Q: What does r²SCAN give for Pd substituting for Cu in Cu2SiS3 (space group Cmc21) (1 in 12)?
A: The net spin moment of the cell is 1 μB and the largest spin moment on one atom is 0.403 μB.

Q: What does HISS give for Ge1 S1 Se7 Sn3 (space group Cm)?
A: The mean electron effective mass is 0.40 electron masses.